compound	symmetry	system	functional	remark	result	lab value
AgMoZn2	No. 123	-	PET-OMat-S (machine-learned potential)	without LO-TO splitting	ω_max(Γ) 221 cm⁻¹	-
KB3S5	P1	-	BEEF-vdW	-	lowest zone-center optical phonon frequency (negative if imaginary) 70.50 cm⁻¹	-
BCT-zinc(II) oxide	-	uniaxially strained by +2.4% along [001]	B1WC	-	calculated minimum vertical band gap 2.250 eV	unstrained ZnO (wurtzite, P63mc): band gap = 3.2 eV
HfO6Zr2	No. 162	-	PBEsol	-	electron effective mass m* 1.05 m_e	-
AgCuZn4	No. 123	-	PBEsol	doubtful: the cell is unstable against strain in DFT	elastic constant C11 62.45 GPa; elastic constant C12 103.1 GPa; elastic constant C13 77.94 GPa; elastic constant C33 117.6 GPa; elastic constant C44 35.89 GPa	-
CuGa2Hf	No. 123	fixed TaCuGa2 cell	PBEsol	-	electron-phonon resistivity at 300 K 11.4 micro-ohm cm	-
CdCl6RbTl	No. 149	-	r2SCAN+SOC	-	E_form -1.37 eV/atom	-
GaI4Na3	No. 139	-	LDA	-	hole eff. mass (directional harmonic avg.) 0.267 m_e; arithmetic mean of the Voigt and Reuss shear moduli 10.63 GPa; VRH Young's modulus 27.44 GPa; elastic constant C11 50.78 GPa; elastic constant C12 7.17 GPa; elastic constant C13 7.76 GPa	-
HfO4V2	No. 74	-	r2SCAN	-	lowest zone-center optical phonon frequency (negative if imaginary) 35.82 cm⁻¹	-
AsMgSbSn	No. 160	-	r2SCAN+D3(BJ)	-	average volume per atom 30.3 Å³ per atom	-
CSi3	Pmmn	-	MS-B86bl	-	density of states within about 0.4 eV of the Fermi energy 0.071 states/eV per atom	-
F3KLi2	No. 139	fixed RbLi2F3 cell	DD-r2SCANH	-	calculated minimum vertical band gap 13.21 eV	-